Q: What does rev-vdW-DF2 give for the band of the O-H stretch of OH bonded to Hf (the 3rd highest in wavenumber of 3 such; one mode per cell) at the reacting site before the step Hf-O-H* + AlMe3 → Hf-O-AlMe2* + CH4 (earlier: HfCl4 binds at O-H and loses Cl as HCl, then H2O replaces the grafted group's Cl with OH, releasing HCl (three times)) on α-cristobalite SiO2(101) with 4.9 single silanols per nm² (1.6 nm² cell) (remark: not checked against measurements)?
A: The infrared intensity per cell for polarization perpendicular to the surface is 18 km/mol.